Computed values

TiNb3Pd8 [Immm] was studied in r2SCAN (remark: doubtful: the cell and its end members may not have kept one structure), where its formation energy referenced to the I4/mmm phases of NbPd2 and TiPd2 equals -9.203 meV per atom.